Computed values

Hf substituting for Au at the unstable stacking fault for 1/6[11-2] slip on (111) in Au (#225) was studied in PBEsol on r2SCAN geometries (remark: not checked against measurements), where its segregation energy at the site closest to the fault plane (negative = bound) equals 0.060 eV and its E_seg at the most stable site near the fault, negative for binding equals -0.010 eV. Within PBEsol on rescaled r2SCAN geometries (VASP), interstitial Li atom at an intrinsic stacking fault (ISF) on (111) in GaAs (#216) (charge +1) (remark: not checked against measurements; a relaxation didn't converge; uncertain by about 0.005 eV from the potential step across the fault) is found to have a minimum segregation energy over sites in the planar fault, for the side of the polar fault on which the defect has the lower energy, negative if bound to the fault of -0.056 eV.